N12-SX gives the (001) LaTaO$_4$ surface (I4$_1$/a) (11.5 Å slab) an electron affinity (EA) of 1.8 eV.